DFT results

Within HSE06, HfV3N2 (Amm2) (on the lattice of HfZr3N2) is found to have a net magnetic moment μ of 0.48 Bohr magnetons per atom. Within PET-OMat-S (machine-learned potential), SrAl2C2 (P-3m1) (+0.8% biaxial strain in the (0001) plane) is found to have an E_strain of 1.567 meV atom⁻¹ and an average of the two in-plane principal stresses (tension taken as positive) of 2.118 GPa. Within r2SCAN+D3(BJ), Sc3Sb (Pm-3n) is found to have a volume of 22.3 Å³ per atom. NbNi2 (P6/mmm) (12 GPa) was studied in MS0, where its volume equals 12.1 Å³ per atom. ordered Mg0.6Hg0.4O (C2/m) was studied in HSE06, where its calculated direct gap Eg,dir equals 1.173 eV. Within PBEsol, manganese aluminum (MnAl) (Pm-3m) ((110)-plane biaxial strain: +1.6%, cell clamped out of plane) is found to have a DOS within ~0.2 eV of EF of 1.075 states/eV per atom, a Fermi-surface average of vF of 2.508 10⁵ m/s, a spin polarisation in the vicinity of the Fermi level of -81.49 %, a largest local spin magnetic moment μ_spin of 1.862 Bohr magnetons, an E_strain of 7.198 meV atom⁻¹ and an average of the two in-plane principal stresses (tension taken as positive) of 5.645 GPa. Experimentally, unstrained MnAl (τ, P4/mmm) has an ordered moment of 1.94 μB (for Mn). Within r2SCAN, MgLaScZrO (Pmmm) is found to have a ρ_calc of 5.044 g/cm^3, a mean nearest-neighbour (NN) spacing of 2.493 angstrom, a mean interatomic distance between scandium and its 2 nearest neighbouring atoms of 2.199 angstrom and a mean interatomic distance between lanthanum and its 2 nearest neighbouring atoms of 2.529 angstrom. Within r2SCAN, Pt5Ga (P2/m) is found to have a DOS within ~0.4 eV of EF of 0.764 states/eV per atom and a maximum zone-centre vibrational frequency of the computational cell of 205.7 cm⁻¹. ZnHfO3 (R3c) was studied in RS-DDH, where its calculated band gap equals 5.91 eV. Within r2SCAN, NbW2TiC4 (Cmm2) is found to have a ρ_calc of 10.72 g/cm^3, a mean nearest-neighbour (NN) spacing of 2.185 angstrom, an a of 5.625 angstrom, a b of 5.931 angstrom, a c-axis length of 5.169 angstrom and an average nearest-neighbor distance at the 6-coordinate Ti site of 2.248 angstrom. Ru3PtAl4 (Pmmm) was studied in r2SCAN, where its volume equals 13.4 Å³ per atom. stannite Cu2MnSnSe4 (I-42m) (+1% biaxial strain in the (001) plane) was studied in CHGNet 0.3.0 (machine-learned potential) (remark: without LO-TO splitting), where its highest optical phonon frequency at Γ equals 158 cm⁻¹. RaS2 (C2/c) (+1.6% biaxial strain in the (001) plane) was studied in r2SCAN, where its E_strain equals 2.355 meV atom⁻¹ and its average of the two in-plane principal stresses (tension taken as positive) equals 0.718 GPa. Within PBEsol, PbMg2CdTeSSe2 (P1) is found to have a longitudinal sound velocity vl (polycrystalline) of 3.043 km s⁻¹, a polycrystalline transverse sound velocity of 1.450 km s⁻¹ and a Debye temperature derived from elastic moduli of 158.5 K. WC-type tantalum carbide ([11-20]–[1-100] shear strain: +1.12%) was studied in r2SCAN, where its DOS within ~0.2 eV of EF equals 0.794 states/eV per atom, its Fermi-surface average of vF equals 3.780 10⁵ m/s, its E_strain equals 0.836 meV atom⁻¹ and its shear stress component equals 2.060 GPa. Within HISS, Th2NSbO (P3m1) (cell parameters taken from Th2NAsO) is found to have a calculated direct gap Eg,dir of 1.039 eV. Within PBEsol, ScHfGa6 (P4/mmm) (remark: without LO-TO splitting) is found to have a highest optical phonon frequency at Γ of 253 cm⁻¹. ordered Rb0.5Li0.5Cl (P4/nmm) (+0.8% uniaxial strain parallel to [001]) was studied in PET-OMat-S (machine-learned potential), where its E_strain equals 0.187 meV atom⁻¹ and its uniaxial stress σ (positive in tension) equals 0.261 GPa. Within SevenNet-0 (machine-learned potential), BSi2Bi (I-42d) (remark: without LO-TO splitting) is found to have a highest optical phonon frequency at Γ of 692 cm⁻¹. Within r2SCAN+SOC, Zr3CN (R-3) is found to have a volume of 15.0 Å³ per atom. Sc3RuPt2 (P4/mmm) was studied in r2SCAN, where its 300 K lattice-scattering resistivity in the basal plane equals 7.064 uOhm cm, its ρc (phonon-limited, 300 K) equals 10.46 uOhm cm, its e-ph coupling constant equals 0.157 and its electronic MFP λe (T = 300 K) equals 20.93 nm. Within LDA, BaIrSiO6 (P312) is found to have a DOS within ~0.2 eV of EF of 0.761 states/eV per atom, a spin polarisation in the vicinity of the Fermi level of 3.09 % and a largest local spin magnetic moment μ_spin of 0.082 Bohr magnetons. Within rVV10, Hf2PtS6 (P-3m1) is found to have a volume of 21.6 Å³ per atom. CaYZn (I4mm) was studied in HSE06, where its formation energy from the elements equals -0.17 eV atom⁻¹.